Computed values

MACE-MPA-0 (machine-learned potential) gives AlHf$_2$N MAX phase a heat of formation of -1.08 eV atom⁻¹.